Computed values

Task: estimate the r2SCAN result for Sn$_2$Ta$_4$C$_3$ (P$\bar{3}$m1).
Answer: mass density 11.57 g/cm^3, cohesive energy 7.25 eV atom⁻¹ and D(E$_F$) 0.30 per eV per atom

Task: estimate the r2SCAN result for Al3NbO4(PO4)2 (P-1).
Answer: mass density 3.48 g/cm^3, decomposition energy (negative if stable) 52 meV atom⁻¹ and cohesive energy 6.11 eV atom⁻¹

Task: estimate the r²SCAN+rVV10 result for BaIn2Al4Se8 (P422).
Answer: mass density 4.60 g/cm^3 and cohesive energy 4.09 eV atom⁻¹

Q: What does B3LYP give for PdCa$_{27}$C$_{26}$Se$_9$ (P3m1)?
A: The mass density is 2.93 g/cm^3.

Q: What does r2SCAN give for ZrTe$_2$O$_8$ (P2/c)?
A: The mass density is 5.55 g/cm^3, the decomposition energy (negative if stable) is 46 meV atom⁻¹ and the cohesive energy is 4.67 eV atom⁻¹.

Task: estimate the r2SCAN result for Al$_4$Rh$_2$V (I4/mmm).
Answer: mass density 6.17 g/cm^3, decomposition energy (negative if stable) 77 meV atom⁻¹, cohesive energy 5.00 eV atom⁻¹ and D(E$_F$) 0.47 per eV per atom

Q: What does r2SCAN give for ScInI6 (R3)?
A: The mass density is 4.59 g/cm^3, the decomposition energy (negative if stable) is 7 meV atom⁻¹ and the cohesive energy is 2.78 eV atom⁻¹.

Task: estimate the r2SCAN result for W$_7$Rb$_{16}$O$_{29}$ (P1).
Answer: mass density 4.55 g/cm^3, decomposition energy (negative if stable) 41 meV atom⁻¹ and cohesive energy 5.16 eV atom⁻¹

Q: What does r2SCAN give for Ru$_9$Li (P$\bar{6}$m2)?
A: The mass density is 11.19 g/cm^3, the decomposition energy (negative if stable) is 61 meV atom⁻¹, the cohesive energy is 5.76 eV atom⁻¹ and the D(E$_F$) is 0.89 per eV per atom.

Task: estimate the r2SCAN result for Au$_3$BaRb (Cmcm).
Answer: mass density 8.70 g/cm^3, cohesive energy 3.19 eV atom⁻¹ and D(E$_F$) 0.257 per eV per atom

Task: estimate the r2SCAN result for CuBeAl2GeAs3S2 (C222).
Answer: mass density 4.09 g/cm^3 and cohesive energy 3.91 eV atom⁻¹

Q: What does r2SCAN give for Cr2B (Fddd)?
A: The mass density is 6.74 g/cm^3, the decomposition energy (negative if stable) is 58 meV atom⁻¹, the cohesive energy is 4.61 eV atom⁻¹ and the D(E$_F$) is 0.45 per eV per atom.
Measurements on it find a density of 6.53 g/cm³ (orthorhombic, calculated from lattice constants).

Task: estimate the r2SCAN result for β-Zn2V2O7 (C2/m).
Answer: mass density 4.30 g/cm^3, decomposition energy (negative if stable) 23 meV atom⁻¹ and cohesive energy 5.15 eV atom⁻¹

Q: What does r²SCAN+rVV10 give for Hf$_2$GaKO$_6$ (Cmcm)?
A: The mass density is 6.37 g/cm^3, the decomposition energy (negative if stable) is 107 meV atom⁻¹ and the cohesive energy is 6.49 eV atom⁻¹.

Q: What does r²SCAN+rVV10 give for Cr$_9$Te$_{16}$ (P$\bar{3}$m1)?
A: The mass density is 6.51 g/cm^3, the decomposition energy (negative if stable) is 8 meV atom⁻¹, the cohesive energy is 3.36 eV atom⁻¹ and the D(E$_F$) is 0.33 per eV per atom.

Task: estimate the r2SCAN result for AlVMn$_2$ (Fm$\bar{3}$m).
Answer: mass density 5.62 g/cm^3, decomposition energy (negative if stable) -32 meV atom⁻¹, cohesive energy 4.04 eV atom⁻¹ and D(E$_F$) 0.42 per eV per atom